Simulation summary

- YRhBi2 (space group C2/m): PET-OMat-S (machine-learned potential) lowest optical phonon at the zone centre (negative if imaginary) 29.11 cm⁻¹
- AlZn3Zr4 (space group P4/mmm, No. 123): SevenNet-l3i5 (machine-learned potential) lowest optical phonon at the zone centre (negative if imaginary) 64.99 cm⁻¹
- Zn3CdSe2Te2 (space group R3m, No. 160): PBEsol lowest optical phonon at the zone centre (negative if imaginary) 30.57 cm⁻¹
- BaAg2BSe4 (space group I-42m): SevenNet-0 (machine-learned potential) lowest optical phonon at the zone centre (negative if imaginary) 15.00 cm⁻¹